1. KTlTeCl6 (P312): DFT-HSE06 calculated minimum direct energy gap 3.34 eV
2. Pd8Pt (I4/mmm): DFT-PBE density ρ 12.60 g/cm³, E_compound − E_competing phases 5 meV per atom, E_coh 3.93 eV atom⁻¹, electronic DOS g(E_F) 2.38 per eV per atom